Crystal; System; Functional; Remark; Transition level above valence band of bixbyite In2O3 (+4/+1) [eV]; Transition level above valence band of bixbyite In2O3 (+1/0) [eV]
amorphous Al2O3/bixbyite In2O3(001) heterostructure containing a near-interface N_O center with extra H; 2.5 Å away from interface 1, within the bixbyite In2O3; r²SCAN; "one site in one model; the passivant doesn't stay bonded at the defect; its depth differs with its charge; the same calculation in HSE06 missed its lab check"; 0.32; 0.54